AbC CaB-stacked ZrSSe on HfSe2, with ZrSSe ordered Se-Zr-S from the bottom, sites lettered from the bottom, anions in capitals, strained to a common lattice | HSE06-D3(BJ) on r²SCAN+rVV10 geometries (remark: not checked against measurements; sensitive to the layer spacing, which this method didn't relax) | E − E(AbC AbC) 137.99 meV per unit cell